Q: What does HSE06@PBE give for the (11-20) surface of PbSnSeTe (R3m) (6.6 Å film)?
A: The CBM depth below vacuum is 3.91 eV.

Task: estimate the r²SCAN result for Cu3Au-type PtNi₃(111) (8.4-Å-thick slab).
Answer: density of states within about 0.2 eV of the Fermi energy 0.946 states/eV per atom, spin polarization P close to the Fermi level -74.71 % and highest spin magnetic moment among all atomic sites 0.970 μ_B

Task: estimate the MACE-MPA-0 (machine-learned potential) result for BaPbHfZrO₆ (Pmmm, no. 47).
Answer: atomic volume 14.9 Å³ per atom

Q: What does PBEsol give for SrPd₂Ge₂(100) (I4/mmm, no. 139) (6.5-Å-thick slab)?
A: The vacuum work function is 3.70 eV.

Q: What does PBEsol give for ordered Hf₀.₅Ti₀.₅O₂(100) (Pmn2₁, no. 31) (3.9-Å-thick slab)?
A: The surface energy is 0.50 J m⁻².

Task: estimate the PBEsol result for Be₄La₂YScO₁₀ (P1, no. 1).
Answer: average distance between Sc and its 6 nearest neighbours 2.202 Å

Q: What does LDA give for LaSi₂NbO₈(100) (I-4m2, no. 119) (10.3-Å-thick slab)?
A: The IP is 7.26 eV.

Q: What does r²SCAN give for ordered Na₀.₅Li₀.₅TaO₃ (R32, no. 155)?
A: The atomic volume is 11.3 Å³ per atom.